DFT results

| formula | space group | method | valence spin splitting [meV] | valence spin splitting coefficient α [eV Å] | conduction spin splitting [meV] | conduction spin splitting coefficient α [eV Å] |
|---|---|---|---|---|---|---|
| Ag2AuAlF6 | No. 12 | r²SCAN+SOC | 0.00 | 0.00 | 0.00 | 0.00 |